When the reaction O-H* + Mo(cht)(CO)3 → O-Mo(CO)3(cht·H)* (Mo(cht)(CO)3 = tricarbonyl(cycloheptatriene)molybdenum) on OH-terminated amorphous HfO₂ (6.7 OH nm⁻²) (slab cell with a surface area of 1.19 nm²) is calculated with optB88-vdW//r2SCAN+rVV10 (remark: not checked against measurements; one patch of a glass that a learned potential made), the reaction energy to the adsorbed products relative to the separated reactants (annealed surface) is -0.67 eV.
When the reaction Si2Cl6 → Si(SiCl3)Cl2* + Cl* at a full inhibitor layer of butanethiol (bound by BuSH → C4H9S* + ½ H2; 6.1 per nm²) on bare W(110) (1.48 nm² cell, gas at 10 Pa) is calculated with transition-state theory on optB88-vdW//r2SCAN+rVV10 (remark: not checked against measurements; from a constrained structure, not a true saddle; the inhibitors move aside, over an unknown barrier; with estimated vibrations), the activation energy of the reaction from the adsorbed state, from the local Arrhenius slope at 400 °C is 3.26 eV, the log10 of the first-order rate constant for reaction of the adsorbed species, in s⁻¹, at 400 °C is -12.0 and the lg of the reactive collision probability at the surface at 400 °C is -26.3.